## wurtzite GaN in P63mc, In on Ga's site next to Mn on Ga's site, charge -1, spin 5/2, about Cs symmetry, nucleus: Ga with 4 N at 1.90 to 1.97 Å, 3.17 Å from the atom with the most spin
DD-PBE0 on HSE06 geometries results
quadrupole coupling eQVzz/h of ⁶⁹Ga: -13.2 MHz
net spin on the atom (in its Voronoi cell): 0.007 electrons